DFT results

CoW2Ta2 in I4/mmm, #139 | HSE06 hybrid DFT (remark: not the ground state) | minimum optical phonon frequency ω_min at the Γ point (imaginary modes negative) 102.8 1/cm
Pd4Ni3Sn2 in C2/m | PET-OMat-S (machine-learned potential) | minimum optical phonon frequency ω_min at the Γ point (imaginary modes negative) 66.35 1/cm
NiRu2W3 in P4/mmm, #123 | HSE03 | minimum optical phonon frequency ω_min at the Γ point (imaginary modes negative) 81.22 1/cm
In2CuPt2MnTi2 in P-4m2, #115 | r2SCAN meta-GGA (remark: doubtful: the run may have ended in a false, metastable or unconverged electronic or spin state) | minimum optical phonon frequency ω_min at the Γ point (imaginary modes negative) -382.5 1/cm
Ag5Y2Si2 in P4/mmm, #123 | DFT (PBEsol) | minimum optical phonon frequency ω_min at the Γ point (imaginary modes negative) 54.29 1/cm
strontium digallide in P6/mmm, #191 | r2SCAN meta-GGA | minimum optical phonon frequency ω_min at the Γ point (imaginary modes negative) 72.07 1/cm
HgPb2SeTe2 in I4/mmm, #139 | DFT (PBEsol) | minimum optical phonon frequency ω_min at the Γ point (imaginary modes negative) -52.08 1/cm
KrF3 in P21/c, #14, at 1 GPa | HSE06+D3(BJ) | minimum optical phonon frequency ω_min at the Γ point (imaginary modes negative) 32.78 1/cm